Simulation summary

compound; case; theory; remark; overall ΔE per removed atom [eV]
bare β-Ga2O3(010); reaction Ga* + 3 CH3SH(g) → Ga vacancy holding 3 H + Ga(SCH3)3(g) at a top Ga atom (originally bonded to 3 O), 1.37 nm² cell; ωB97M-V//r2SCAN+rVV10; "r2SCAN+rVV10 missed its lab check on which materials etch; the surface is metastable, as it has a lower form"; -3.13
CuCl(110); reaction Cu* + Cl* + Hhfac(g) → Cu vacancy + Cu(hfac)(g) + HCl(g) at a top Cu atom (originally bonded to 3 Cl), 1.60 nm² cell; RPBE//r2SCAN+rVV10; "r2SCAN+rVV10 missed its lab check on which materials etch; the whole slab distorted, so it may not be the real surface"; 1.73
LaCl3 (10-10); reaction La* + 3 Cl* + 3 iPrOH(g) → La vacancy + La(OiPr)3(g) + 3 HCl(g) at a top La atom (originally bonded to 8 Cl), 1.96 nm² surface cell; ωB97M-V//r2SCAN+rVV10; r2SCAN+rVV10 missed its lab check on which materials etch; 7.21
α-AlF3(01-12) with an added AlF3 monomer; reaction Al* + 3 F* + 2 PEt3(g) → AlF3(PEt3)2(g) at the added Al atom (originally bonded to 5 F), 1.92 nm² surface cell; rev-vdW-DF2//r2SCAN+rVV10; not checked against measurements; 0.67
ZnF2(110) with one added ZnF2 unit; reaction Zn* + 2 F* + 2 CH3OH(g) → Zn(OCH3)2(g) + 2 HF(g) at the added Zn atom (originally bonded to 5 F), 1.65 nm² cell; ωB97M-V//r2SCAN+rVV10; r2SCAN+rVV10 missed its lab check on which materials etch; 3.23
hexacoordinate site on the (01-12) face of GaF3; reaction Ga* + 3 F* + SiBr4(g) → Ga vacancy + GaF2Br(g) + SiFBr3(g) at a top Ga atom (originally bonded to 6 F), 2.01 nm² surface cell; RPBE//r2SCAN+rVV10; r2SCAN+rVV10 missed its lab check on which materials etch; 1.05
HfF4 (-111); reaction Hf* + 4 F* + Zn(C2H5)2(g) → Hf vacancy + HfF3(C2H5)(g) + ZnF(C2H5)(g) at a top Hf atom (originally bonded to 6 F), 1.78 nm² surface cell; RPBE//r2SCAN+rVV10; r2SCAN+rVV10 missed its lab check on which materials etch; 2.19
amorphous ZrF4; reaction Zr* + 4 F* + H2(g) → Zr vacancy + ZrHF3(g) + HF(g) at a top Zr atom (originally bonded to 6 F), 1.39 nm² cell; ωB97M-V//r2SCAN+rVV10; "r2SCAN+rVV10 missed its lab check on which materials etch; one site of one small amorphous model"; 5.09
CuCl2(001); reaction Cu* + 2 Cl* + H(Me2amd)(g) → Cu vacancy + CuCl(Me2amd)(g) + HCl(g) (Me2amd = N,N'-dimethylacetamidinate) at a top Cu atom (originally bonded to 4 Cl), 1.67 nm² cell; r2SCAN+rVV10; "this method missed its lab check on which materials etch; a lower magnetic state may exist"; 3.49
NiCl2 (10-14); reaction Ni* + 2 Cl* + 2 Hacnac(g) → Ni vacancy + Ni(acnac)2(g) + 2 HCl(g) (acnac = 4-iminopent-2-en-2-olate) at a top Ni atom (originally bonded to 5 Cl), 1.44 nm² surface cell; RPBE//r2SCAN+rVV10; r2SCAN+rVV10 missed its lab check on which materials etch; 0.81
fluorinated (110) surface of rutile SnO2 bearing 9.3 F atoms per nm²; reaction Sn* + 4 F* + 4 SiH4(g) → Sn vacancy + SnH4(g) + 4 SiH3F(g) at a top Sn atom (originally bonded to 5 O and 1 F), 1.29 nm² surface cell; HSE06-D3(BJ)//r2SCAN+rVV10; "r2SCAN+rVV10 missed its lab check on which materials etch; sensitive to the slab's thickness; the last uptake includes an O atom's return to its site"; 2.54
clean Y2O3(111), bixbyite (D5_3) structure; reaction Y* + 3 HCl(g) + DME(g) → Y vacancy holding 3 H + YCl3(DME)(g) (DME = 1,2-dimethoxyethane) at a top Y atom (originally bonded to 5 O), 1.94 nm² surface cell; rev-vdW-DF2//r2SCAN+rVV10; not checked against measurements; -2.04